[rev-vdW-DF2] SiO2(101) (α-cristobalite, 4.9 single silanols/nm²), band of the torsion of OH bonded to Si (mixed with the bend of OH bonded to Hf; the lower in wavenumber of 2 such; one mode per cell) at the reacting site before the step O-Hf(C5H5)(OH)2* + H2O → O-Hf(OH)3* + CpH (earlier: HfCp(NMe2)3 binds at O-H and loses NMe2 as HNMe2, then H2O replaces the grafted group's NMe2 with OH, releasing HNMe2 (twice)), lateral cell size 1.6 nm² (remark: not checked against measurements; less sure, as it couples to atoms that were held): infrared intensity per cell for polarization perpendicular to the surface = 15 km/mol